Simulation summary

formula & system & method & remark & result \\
\hline
bond-breaking step HCOOH* → CHOH* + oxygen adatom on iridium (111) with a preadsorbed CO density of 3.9 nm⁻² & 1.03 nm² cell & optB88-vdW//rev-vdW-DF2 & the same calculation in rev-vdW-DF2 missed its lab check on clean surfaces' barriers & activation barrier from the adsorbed reactant 1.09 eV; reverse activation barrier from the separately adsorbed products 0.74 eV; energy of the transition state relative to the gas-phase reactant 0.39 eV; energy of the transition state less that on the clean surface, both relative to the gas 0.22 eV \\
non-crystalline In–Ga–Zn oxide with [In]:[Ga]:[Zn] = 3:1:1 & mean spectrum of 8 random O atoms, defect-free, quenched sample 6, 1 eV broadening, energy scale calibrated to ZnO's measured peak & r2SCAN with half a core hole & such values missed their lab check; a learned potential made the glass & onset of the O K-edge absorption (where the cross-section reaches 0.25 Mb) 531.74 eV; centroid of the O K-edge absorption (over 528 to 548 eV) 538.63 eV; peak energy of the O K-edge absorption (1st of 2 peaks) 534.0 eV; peak energy of the O K-edge absorption (2nd of 2 peaks) 538.4 eV \\
otherwise H-covered Si(110) & band of the wag of SiH2 bonded to C and Ge (mixed with the rock of CH3 bonded to Si; Si-C stretch of CH3 bonded to Si; one mode per cell) at the reacting site after the step SiH3CH3(g) → SiH2CH3* + H* (at two bonded surface atoms (bare Ge and bare Ge)), 1.3 nm² cell & r2SCAN+rVV10 & the product may have lower forms & share of the named motion in the band 35 % \\
α-cristobalite SiO2(101) with 2.4 OSiMe3 and 2.4 OH per nm² & surface Si atom (bonded to O and 2 C, and to S of the adsorbate; 1.4 Å below the adsorbate-free surface's top heavy atom) beside reacted atomic S (turned into CH3S (with CH3 from the slab, on Si)), coverage 0.61 per nm² & r2SCAN on r2SCAN+rVV10 geometries & one of several forms of this termination; other products may be lower & Bader charge of Si (ground state) 2.85 e; Bader charge of Si (with the core hole, counting its charge) 1.99 e \\
α-PbO₂-type TiO₂ supercell of 16 formula units with 1 Ti replaced by Pb and another 2 by Ta & lowest arrangement found, stress-free & HSE06 on r2SCAN+rVV10 geometries & the same calculation in r2SCAN+rVV10 missed its lab check; the rutile cell can't hold a distortion that may lower it; the α-PbO2-type cell is partly reconstructed; these methods wrongly put other TiO2 phases below rutile; the α-PbO2-type cell's phonons weren't tested & energy relative to the rutile phase -40.5 meV per formula unit \\
baddeleyite (ZrO₂) & Ta_{Zr}-Hᵢ pair, charge -1, spin 1/2, about C1 symmetry, nucleus: Zr with 7 O at 2.07 to 2.26 Å, 3.53 Å from the atom with the most spin & PBEsol on HSE06 geometries & - & net spin on the atom (in its Voronoi cell) 0.024 electrons \\
bilayer of GaSe-type GaInSe2 (Se-In-Ga-Se from the bottom) on GaSe-type GaInSe2 (Se-Ga-In-Se from the bottom) in AbbA BccB stacking & sites lettered from the bottom, anions in capitals & LDA & not checked against measurements & valence band maximum relative to the vacuum above -5.598 eV; conduction band minimum relative to the vacuum above -4.520 eV \\
perovskite polymorph of PbTiO₃ & (110) film at +2% biaxial strain, space group P1, pseudocubic axes a ≤ b & PBEsol on r2SCAN+rVV10 geometries & this method missed its lab check & optical permittivity along a 7.27; optical permittivity along b 6.78; optical permittivity along c 6.93 \\